Computed values

When a surface W atom (bonded to 10 W, and to N of the adsorbate; 0.2 Å above the adsorbate-free surface's top heavy atom) beside intact adsorbed HfCp(NMe2)3 on adsorbate-free W(110) (surface concentration Γ = 0.88 nm⁻²) is calculated with r2SCAN ΔSCF on r2SCAN+rVV10 geometries (remark: its lab check passed, but had no case like this; partly dissociated, with a bond stretched by over 18%), the core-level W 4f7/2 binding energy (from the Fermi level, calibrated to one measured line) is 31.30 eV, the core-level W 4f7/2 binding-energy shift (relative to the substrate's own line) is -0.10 eV, the initial-state part of the W 4f7/2 shift (relative to the substrate's own line) is 0.06 eV and the final-state (screening) part of the W 4f7/2 shift (relative to the substrate's own line) is -0.16 eV.